Crystal, Symmetry, Functional, Remark, ΔHf [eV atom⁻¹], experimental value
hexagonal Sc3GaO, "P63/mmc, #194", MACE-MPA-0 (machine-learned potential), -, -1.56, -
galena (PbS), "Fm-3m, #225", DFT (LDA), -, -0.62, "formation enthalpy -98.3 kJ/mol, or -0.509 eV/atom (rocksalt, 300 K)"
tetragonal Au2Cu2InSn, "I4mm, #107", DFT (LDA), doubtful: it includes the strain energy of another functional's geometry, -0.12, -
BaZn3In, I4mm, DFT (r2SCAN), -, -0.27, -
tetragonal Cd4ZnSe5, "I-4m2, #119", MS2, doubtful: it includes the strain energy of another functional's geometry, -0.58, -
trigonal CdTiTeO6, "P312, #149", r2SCAN+rVV10, -, -1.97, -
monoclinic MgAu2F8, "C2/m, #12", SevenNet-l3i5+D3(BJ) (machine-learned potential), -, -1.71, -
tetragonal CeCuOSe, "P4/nmm, #129", DFT (PBEsol), -, -1.91, -
rhombohedral NaLa2TaS6, "R3, #146", DFT (r2SCAN), -, -1.84, -
tetragonal La6Pb3O2, "I4/mmm, #139", DFT (r2SCAN), -, -1.65, -
InGaAsP, I212121, PET-OMAD-S (machine-learned potential), -, -0.27, -
KInSe, Cmcm, hybrid DFT (HSE06), -, -0.58, -
tetragonal Zr2TiNbGe2, "P-4m2, #115", DFT (r2SCAN), -, -0.81, -
KNa4I5, R-3m, r2SCAN+SOC, -, -1.63, -
cubic LuRu, "Pm-3m, #221", DFT (r2SCAN), -, -0.46, -
orthorhombic Zn2Si, "Immm, #71", hybrid DFT (HSE06), -, 0.28, -
tetragonal SrAgCuGe2, "I-4m2, #119", rMS-RPBEl, -, -0.35, -
monoclinic SnPb2Si5, "Cm, #8", DFT (PBEsol), -, 0.27, -
MgSn8, I4/mmm, DFT (LDA), -, 0.09, -
tetragonal ScZrIn6, "P4/mmm, #123", optB88-vdW, doubtful: it includes the strain energy of another functional's geometry, -0.22, -
monoclinic Zr2TiNiSi4, "Pm, #6", DFT (LDA), doubtful: it includes the strain energy of another functional's geometry, -0.71, -
LaCuAu2, I4/mmm, DFT (LDA), -, -0.39, -
trigonal Cd3Zn5S8, "P3m1, #156", DFT (r2SCAN), -, -0.90, -
rhombohedral Ca2InIO6, "R3, #146", DFT (PBEsol), -, -1.64, -
hexagonal Be5Sc, "P6/mmm, #191", rMS-RPBEl, -, -0.19, -
MgSn2Se3, P-3m1, DFT (PBEsol), -, -0.67, -
trigonal LiAlSe2, "P-3m1, #164", RPA@r2SCAN, -, -1.25, -
hexagonal Ni6Ge2Si, "P-62m, #189", hybrid DFT (HSE06), doubtful: it includes the strain energy of another functional's geometry, -0.43, -
Sc5FeSe6, P-31m, DFT (PBEsol), not the ground state, -1.43, -
rhombohedral Bi2Sc2AlN5, "R3m, #160", PET-OMat-S (machine-learned potential), -, -0.57, -
MgY2O4, Fd-3m, DFT (r2SCAN), -, -3.44, -
tetragonal Ta2W2Ir, "I4/mmm, #139", DFT (PBEsol), -, -0.21, -